Formula; Symmetry; System; Functional; D(E) averaged from about 0.2 eV below to about 0.2 eV above EF [states/eV per atom]
NiPdSi2(100) slab; Pmn21, no. 31; 10.2 Å thick film; DFT (PBE); 0.378